DFT results

With vdW-DF-cx, we obtain for NiAu3In8 [Pm-3m] (remark: doubtful) an energy of mixing from AuIn2 and NiIn2 in the Fm-3m structure of 3.942 meV/atom.